DFT results

Calculations on an O atom (bonded to 1 In, 1 Ga and 1 Zn; 2.70 Å from the defect) at an O vacancy holding one H (charge +1; as H on metal; the missing O was bonded to 1 In and 2 Ga; nearest metals In at 2.0 Å, Ga at 2.7 Å, Ga at 2.9 Å, Zn at 3.2 Å and Zn at 3.3 Å) in low-density amorphous structure of InGaZnO₄ at 4.75 grams per cubic centimetre with HSE06 on r2SCAN geometries (remark: such values missed their lab check; a learned potential made the glass; includes a lasting rearrangement of the glass) yield a ¹⁷O C_Q of 5.71 MHz.